First-principles data

According to r2SCAN+rVV10, AbC/AbC-stacked ZrSSe over ZrS2 (Se, Zr and S planes from the bottom up) (stacking listed bottom to top, anions in uppercase, layers strained to a common in-plane lattice constant) (remark: not checked against measurements) has a valence band maximum relative to the vacuum above (at Γ) of -6.163 eV, a share of the valence band maximum on layer 1 from the bottom of 0.00 %, a share of the valence band maximum on layer 2 from the bottom of 100 %, a conduction band minimum relative to the vacuum above (at M) of -5.235 eV, a share of the conduction band minimum on layer 1 from the bottom of 65 % and a share of the conduction band minimum on layer 2 from the bottom of 35 %.